DFT results

crystal & system & theory & remark & result \\
\hline
adsorbate-free Mo(110) surface & ordered monolayer of the phosphonic acid C12H27O3P (R-PO(OH)2 → RPO3* + H2, R = dodecyl) & optB88-vdW on rev-vdW-DF2 geometries & not checked against measurements; a small difference, which magnifies errors & reaction energy per additional molecule as coverage goes from 3.58 to 4.09 nm⁻² (negative if favourable) -4.0 eV; reaction energy per additional molecule as coverage goes from 4.09 to 4.77 nm⁻² (negative if favourable) -4.6 eV \\
Si (silicon) & Fe substitutional (Fe$_\text{Si}$), charge +1, spin 3/2, about Cs symmetry, nucleus: Fe with 4 Si at 2.36 to 2.43 Å, part of the defect and with the most spin & DD-PBE0 on HSE06 geometries & not fully relaxed; may be spin-contaminated; not a gapped ground state in this method; sensitive to the k-mesh & spin density integrated over the atom's Voronoi cell 2.622 electrons \\
interstitial chlorine in amorphous gallium zinc oxide (Ga:Zn = 2:1) & site where it relaxes to chloride at q = -1, with a Cl–Ga bond of 2.26 Å and a Cl–Zn bond of 2.55 Å, Fermi level at the CBM, referenced to ½Cl$_2$ & HSE06 (relaxed in HSE06) & a learned potential made the glass; not checked against measurements; one site in one model; includes a lasting rearrangement of the glass & formation energy in charge state -1 -0.36 eV \\
adsorbate-free Pt(111) & one impact of a neutral 14.3 eV Xe atom, impact at 45° to the surface normal on a slab at 0 K, incoming line at perpendicular distances of 1.84 and 1.91 Å from two uppermost Pt atoms, depth positive below the highest host atom and negative above & r²SCAN molecular dynamics & one trajectory, not a mean & depth of the impinging particle after 251.2 fs of simulation time -4.39 Å \\